Crystal, Space group, System, Theory, Result
tin hexathiohypodiphosphate, R-3, -, r2SCAN+rVV10, magnetic moment per atom 0.00 μB/atom
GaGeTe, R-3m, -, HSE, magnetic moment per atom 0.00 μB/atom
corundum (aluminum(III) oxide), -, "neutral Al vacancy, Al-rich chemical potentials", r²SCAN, E_f 13.03 eV
(001) Rb2AgIn7 surface, P-4m2, -, r²SCAN, surface energy 0.47 J m-2